compound	symmetry	system	expt.	theory	remark	result
Al6Ge5	R-3c	Zn substituting for Al, 1 in 24	-	PBEsol+D3(BJ)	doubtful: it includes the strain energy of another functional's geometry	ΔE_sub 0.36 eV
Zr2TiGa2	P4/mbm	(100) surface, 3.5 Å thick film	-	PBEsol+DMFT	-	largest long-lived d-shell local moment in the paramagnetic state 1.335 μ_B; largest instantaneous d-shell magnetic moment 1.990 μ_B; quasiparticle mass renormalization 1.697
Ni7Si	Fm-3m	In on the Si site, substituted fraction x = 1/4	-	GGA-PBEsol	-	mean density of states in a window of roughly ±0.4 eV centred on EF 1.310 states/eV per atom; net spin magnetisation per cell 9.738 μ_B; maximum local spin moment 0.503 μ_B
Cu2HgSiS2Se2	Fmm2	Ge substituting for Si, 1 in 4	-	r²SCAN	-	a-axis length 7.931 Å; b-axis length 7.976 Å; unit-cell parameter c 10.63 Å; average nearest-neighbor distance at the 4-coordinate dopant site 2.322 Å; relative change in volume per atom 0.812 %
Ag2GeTe3	Cm	neutral Te-on-Ge antisite, 30-atom cell, from the pure elements	-	HSE	doubtful: it includes the strain energy of another functional's geometry	E_form 0.83 eV
CrPd3Au2	P2/m	-	-	PBEsol+DMFT	-	largest long-lived d-shell local moment in the paramagnetic state 4.254 μ_B; largest instantaneous d-shell magnetic moment 4.352 μ_B
double perovskite Sc2MnNiO6	-	(010) surface, 5.3 Å thick film	-	GGA-PBEsol	not the ground state	IP 5.14 eV
Rh4Ni	I4/m	(100) surface, 8.8 Å thick film	-	HSEsol	-	work function 4.83 eV
HfGa7	Fm-3m	Si substituting for Ga (next to 12 Ga), 1 in 28	-	LDA	doubtful: it includes the strain energy of another functional's geometry	ΔE_sub 0.62 eV
La2SnO	-	(001)-oriented slab, thickness: approx. 9 Å, indexing: ordered cell, substitution: Lu for outermost La	-	GGA-PBEsol	-	work function 3.95 eV
ordered BaMgSi0.5Ge0.5	Pmc21	-	-	revM06	-	calculated E_gap 1.40 eV
CuTeSeCl	P21/c	atomically thin sheet, 2L	-	HSE06+D3	-	calculated direct band gap 2.072 eV
MnZn2N3	Cmc21	(110) surface, 9.4 Å thick film	-	r²SCAN	not the ground state	surface energy γ 1.57 J/m^2
PdRhSe3	R-3	neutral He interstitial, 30-atom cell, from the pure elements	-	r2SCAN+D3(BJ)-ATM	-	E_form 0.90 eV
Pd2AuSi4	R-3m	(10-11) surface, 10.0 Å thick film	-	r²SCAN	-	mean density of states in a window of roughly ±0.2 eV centred on EF 0.305 states/eV per atom
MgScTiS4	Imma	Hf on the Ti site, substituted fraction x = 1/4	-	GGA-PBEsol	-	mean density of states in a window of roughly ±0.4 eV centred on EF 0.425 states/eV per atom; spin polarization near the Fermi level 40.67 %; net spin magnetisation per cell 3.035 μ_B; maximum local spin moment 0.679 μ_B
Sb4S3Se3	Pmc21	sheet, 2 layers	-	r2SCAN+D3(BJ)	doubtful	E_vac − E_CBM 4.38 eV
ScIrCoIn	F-43m	(110) surface, 8.9 Å film	-	GGA-PBEsol	-	work function 4.25 eV
Cu2CdGeS2Te2	Fmm2	O substituting for S, 1 in 8	-	HSE	-	calculated maximum bandgap in the neighbourhood of the Fermi energy 0.712 eV; calculated energy gap between occupied and unoccupied states 0.712 eV
Ga4AlAsSb4	Cm	(010) surface, 4.3 Å film	-	HISS	-	IP 5.58 eV
CaPd2Zn2	I4/mmm	-	-	r²SCAN	-	a-axis length 4.142 Å; unit-cell parameter c 21.56 Å
HfZrNi2Au	Cmmm	-	-	SCAN+rVV10	-	mean density of states in a window of roughly ±0.4 eV centred on EF 0.587 states/eV per atom
MgHfNiZn	F-43m	(110) surface, 8.9 Å thick film	-	HSE	doubtful: it includes the strain energy of another functional's geometry	surface energy γ 1.53 J/m^2
infinite-layer SrCuO2	-	Si on the Cu site, 12.5% Si-doped	-	HSE	doubtful: the cell isn't fully relaxed	mean density of states in a window of roughly ±0.4 eV centred on EF 0.161 states/eV per atom
BaSnO3	R-3	(11-20) surface, 8.5 Å thick film	BaSnO3 (Pm-3m): ionisation energy 7.01 eV	HSE12	-	IP 6.72 eV
FeSb2O6	P42/mnm	(100) surface, 7.0 Å thick film	-	r²SCAN	-	net magnetic moment μ 0.47 μ_B/atom
BaIn2Ga2	I4/mmm	-	-	OFR2	-	mean density of states in a window of roughly ±0.2 eV centred on EF 0.237 states/eV per atom
InSb	-	Au on the In site, substituted fraction x = 1/16	-	MACE-MPA-0 (machine-learned potential)	-	ΔE_sub 0.28 eV
BaSrCdPBi	Cmc21	(110) surface, 13.3 Å film	-	HISS	doubtful: it includes the strain energy of another functional's geometry	surface energy γ 0.69 J/m^2
ZnO	P3m1	-	ZnO (hexagonal): band gap 3.3 eV (298 K, direct, approximate)	DD-RSH-CAM	-	calculated maximum bandgap in the neighbourhood of the Fermi energy 3.821 eV; calculated energy gap between occupied and unoccupied states 3.821 eV
KNaMoO2F4	P4/nmm	-	-	r²SCAN	-	mean atomic volume 16.4 Å3/atom
MoSSe	-	P on the Se site in a sheet, substituted fraction x = 1/12	-	HSE	-	calculated maximum bandgap in the neighbourhood of the Fermi energy 1.212 eV; calculated energy gap between occupied and unoccupied states 0.755 eV; net spin magnetisation per cell 1 μ_B; maximum local spin moment 0.305 μ_B